According to LDA, LuCuSe2 [R-3m] (remark: without LO-TO splitting) has a highest zone-center phonon frequency of 341 cm⁻¹.

According to HSE, NaLaS2 [R-3m] (remark: without LO-TO splitting) has a highest zone-center phonon frequency of 248 cm⁻¹.

According to r2SCAN+D3(BJ), BiIn2SbTe6 [Cm] (+6.75% shear strain between [100] and [010]) (remark: without LO-TO splitting) has a highest zone-center phonon frequency of 169 cm⁻¹.

At the GGA-PBEsol level, In2AlGaSe4 [I-42m] (remark: without LO-TO splitting) shows a highest zone-center phonon frequency of 363 cm⁻¹.

At the GGA-PBEsol level, In5P2As3 [R3m] (remark: without LO-TO splitting) shows a highest zone-center phonon frequency of 317 cm⁻¹.

At the GGA-PBEsol level, MgScCu2 [P6_3/mmc] (remark: without LO-TO splitting) shows a highest zone-center phonon frequency of 302 cm⁻¹.

At the r2SCAN+D3(BJ) level, AlGaSSe2 [R3m] (remark: without LO-TO splitting) shows a highest zone-center phonon frequency of 417 cm⁻¹.

At the PET-OMAD-S (machine-learned potential) level, TaTiMoP3 [R3] (remark: without LO-TO splitting) shows a highest zone-center phonon frequency of 399 cm⁻¹.